formula	symmetry	functional	result
Ba5Zn2(BO3)4F2	C2/c, monoclinic	r²SCAN	u_rms(B) along a at 298 K 0.086 Å; B rms displacement from equilibrium along b, ⟨u_b²⟩^(1/2), at 298 K 0.097 Å; u_rms,∥c(B, 298 K) 0.092 Å; u_rms(O) along a at 298 K 0.104 Å; O rms displacement from equilibrium along b, ⟨u_b²⟩^(1/2), at 298 K 0.117 Å; u_rms,∥c(O, 298 K) 0.124 Å
Ta3Sb(PO4)6	R3	r²SCAN	u_rms,∥c(O, 298 K) 0.125 Å; root-mean-square displacement of oxygen perpendicular to the c axis at 298 K 0.120 Å
BaCO3	Pmmn	r²SCAN	u_rms(O) along a at 298 K 0.160 Å; O rms displacement from equilibrium along b, ⟨u_b²⟩^(1/2), at 298 K 0.101 Å; u_rms,∥c(O, 298 K) 0.094 Å
ZnBeS2	Pmn21, orthorhombic	r²SCAN	u_rms(Zn) along a at 298 K 0.095 Å; Zn rms displacement from equilibrium along b, ⟨u_b²⟩^(1/2), at 298 K 0.092 Å; u_rms,∥c(Zn, 298 K) 0.094 Å; u_rms(Be) along a at 298 K 0.093 Å; Be rms displacement from equilibrium along b, ⟨u_b²⟩^(1/2), at 298 K 0.090 Å; u_rms,∥c(Be, 298 K) 0.091 Å
inverse spinel NiFe2O4	Imma, orthorhombic	r2SCAN+U	u_rms(Ni) along a at 298 K 0.065 Å; Ni rms displacement from equilibrium along b, ⟨u_b²⟩^(1/2), at 298 K 0.063 Å; u_rms,∥c(Ni, 298 K) 0.064 Å; u_rms(Fe) along a at 298 K 0.062 Å; Fe rms displacement from equilibrium along b, ⟨u_b²⟩^(1/2), at 298 K 0.066 Å; u_rms,∥c(Fe, 298 K) 0.064 Å
CrTiSbO6	P42nm, tetragonal	r2SCAN+U	u_rms,∥c(O, 298 K) 0.061 Å; root-mean-square displacement of oxygen perpendicular to the c axis at 298 K 0.072 Å
Ni2NbBO6	Pnma, orthorhombic	r2SCAN+U	u_rms(B) along a at 298 K 0.065 Å; B rms displacement from equilibrium along b, ⟨u_b²⟩^(1/2), at 298 K 0.068 Å; u_rms,∥c(B, 298 K) 0.058 Å; u_rms(O) along a at 298 K 0.069 Å; O rms displacement from equilibrium along b, ⟨u_b²⟩^(1/2), at 298 K 0.070 Å; u_rms,∥c(O, 298 K) 0.069 Å
Sr2InF7	P21/c, monoclinic	r²SCAN	u_rms(Sr) along a at 298 K 0.094 Å; Sr rms displacement from equilibrium along b, ⟨u_b²⟩^(1/2), at 298 K 0.084 Å; u_rms,∥c(Sr, 298 K) 0.082 Å; u_rms(In) along a at 298 K 0.078 Å; In rms displacement from equilibrium along b, ⟨u_b²⟩^(1/2), at 298 K 0.075 Å; u_rms,∥c(In, 298 K) 0.076 Å
Ba2SnS4	P21/c, monoclinic	r2SCAN+rVV10	u_rms(Ba) along a at 298 K 0.133 Å; Ba rms displacement from equilibrium along b, ⟨u_b²⟩^(1/2), at 298 K 0.135 Å; u_rms,∥c(Ba, 298 K) 0.116 Å; u_rms(Sn) along a at 298 K 0.118 Å; Sn rms displacement from equilibrium along b, ⟨u_b²⟩^(1/2), at 298 K 0.112 Å; u_rms,∥c(Sn, 298 K) 0.102 Å
Cs2FeO4	Pnma	r2SCAN+U	u_rms(Cs) along a at 298 K 0.148 Å; Cs rms displacement from equilibrium along b, ⟨u_b²⟩^(1/2), at 298 K 0.144 Å; u_rms,∥c(Cs, 298 K) 0.145 Å; u_rms(Fe) along a at 298 K 0.122 Å; Fe rms displacement from equilibrium along b, ⟨u_b²⟩^(1/2), at 298 K 0.120 Å; u_rms,∥c(Fe, 298 K) 0.119 Å
BaIn2P2	P63/mmc, hexagonal	r2SCAN+rVV10	u_rms,∥c(Ba, 298 K) 0.105 Å; root-mean-square displacement of barium perpendicular to the c axis at 298 K 0.094 Å; u_rms,∥c(In, 298 K) 0.091 Å; root-mean-square displacement of indium perpendicular to the c axis at 298 K 0.101 Å; u_rms,∥c(P, 298 K) 0.097 Å; root-mean-square displacement of phosphorus perpendicular to the c axis at 298 K 0.088 Å
MnCr2O8	P-3, trigonal	r2SCAN+U+rVV10	u_rms,∥c(Mn, 298 K) 0.095 Å; root-mean-square displacement of manganese perpendicular to the c axis at 298 K 0.069 Å; u_rms,∥c(Cr, 298 K) 0.088 Å; root-mean-square displacement of chromium perpendicular to the c axis at 298 K 0.076 Å; u_rms,∥c(O, 298 K) 0.118 Å; root-mean-square displacement of oxygen perpendicular to the c axis at 298 K 0.105 Å
Cs3Bi2	C2/c, monoclinic	r2SCAN+rVV10	u_rms(Cs) along a at 298 K 0.196 Å; Cs rms displacement from equilibrium along b, ⟨u_b²⟩^(1/2), at 298 K 0.199 Å; u_rms,∥c(Cs, 298 K) 0.192 Å; u_rms(Bi) along a at 298 K 0.169 Å; Bi rms displacement from equilibrium along b, ⟨u_b²⟩^(1/2), at 298 K 0.195 Å; u_rms,∥c(Bi, 298 K) 0.164 Å
NiSeO3	Pnma, orthorhombic	r2SCAN+U	u_rms(O) along a at 298 K 0.083 Å; O rms displacement from equilibrium along b, ⟨u_b²⟩^(1/2), at 298 K 0.077 Å; u_rms,∥c(O, 298 K) 0.076 Å
YSc3O6	P21/m, monoclinic	r²SCAN	u_rms(O) along a at 298 K 0.072 Å; O rms displacement from equilibrium along b, ⟨u_b²⟩^(1/2), at 298 K 0.070 Å; u_rms,∥c(O, 298 K) 0.068 Å
AlCmO3	R-3c, rhombohedral	r²SCAN	u_rms,∥c(Al, 298 K) 0.057 Å; root-mean-square displacement of aluminum perpendicular to the c axis at 298 K 0.057 Å; Cm c-axis RMS displacement at 298 K 0.073 Å; rms displacement of Cm perpendicular to c at 298 K 0.065 Å; u_rms,∥c(O, 298 K) 0.084 Å; root-mean-square displacement of oxygen perpendicular to the c axis at 298 K 0.075 Å
YAsSe	Pnma, orthorhombic	r²SCAN	u_rms(Y) along a at 298 K 0.084 Å; Y rms displacement from equilibrium along b, ⟨u_b²⟩^(1/2), at 298 K 0.074 Å; u_rms,∥c(Y, 298 K) 0.076 Å; u_rms(As) along a at 298 K 0.084 Å; As rms displacement from equilibrium along b, ⟨u_b²⟩^(1/2), at 298 K 0.084 Å; u_rms,∥c(As, 298 K) 0.084 Å
Ca2Al(SO4)2ClF2·4H2O	I4/m, tetragonal	r²SCAN	u_rms,∥c(Ca, 298 K) 0.086 Å; root-mean-square displacement of calcium perpendicular to the c axis at 298 K 0.104 Å; u_rms,∥c(Al, 298 K) 0.079 Å; root-mean-square displacement of aluminum perpendicular to the c axis at 298 K 0.111 Å; u_rms,∥c(H, 298 K) 0.172 Å; root-mean-square displacement of hydrogen perpendicular to the c axis at 298 K 0.183 Å
La4N2S3	C2/m, monoclinic	r2SCAN+rVV10	u_rms(La) along a at 298 K 0.082 Å; La rms displacement from equilibrium along b, ⟨u_b²⟩^(1/2), at 298 K 0.075 Å; u_rms,∥c(La, 298 K) 0.078 Å; u_rms(N) along a at 298 K 0.096 Å; N rms displacement from equilibrium along b, ⟨u_b²⟩^(1/2), at 298 K 0.087 Å; u_rms,∥c(N, 298 K) 0.090 Å
Sr4SnO6	R-3c, rhombohedral	r²SCAN	u_rms,∥c(Sr, 298 K) 0.079 Å; root-mean-square displacement of strontium perpendicular to the c axis at 298 K 0.085 Å; u_rms,∥c(Sn, 298 K) 0.056 Å; root-mean-square displacement of tin perpendicular to the c axis at 298 K 0.063 Å; u_rms,∥c(O, 298 K) 0.082 Å; root-mean-square displacement of oxygen perpendicular to the c axis at 298 K 0.092 Å
KNaAl2O(AsO4)2	Pnma	r²SCAN	u_rms(O) along a at 298 K 0.093 Å; O rms displacement from equilibrium along b, ⟨u_b²⟩^(1/2), at 298 K 0.116 Å; u_rms,∥c(O, 298 K) 0.106 Å
SrIrIn2	Cmcm, orthorhombic	r²SCAN	u_rms(In) along a at 298 K 0.092 Å; In rms displacement from equilibrium along b, ⟨u_b²⟩^(1/2), at 298 K 0.110 Å; u_rms,∥c(In, 298 K) 0.090 Å
ordered PbZr0.25Ti0.75O3	I4mm, tetragonal	r²SCAN	u_rms,∥c(O, 298 K) 0.097 Å; root-mean-square displacement of oxygen perpendicular to the c axis at 298 K 0.093 Å
BaTb2S4	Pnma, orthorhombic	r2SCAN+rVV10	u_rms(Ba) along a at 298 K 0.094 Å; Ba rms displacement from equilibrium along b, ⟨u_b²⟩^(1/2), at 298 K 0.086 Å; u_rms,∥c(Ba, 298 K) 0.096 Å; u_rms(Tb) along a at 298 K 0.090 Å; Tb rms displacement from equilibrium along b, ⟨u_b²⟩^(1/2), at 298 K 0.079 Å; u_rms,∥c(Tb, 298 K) 0.085 Å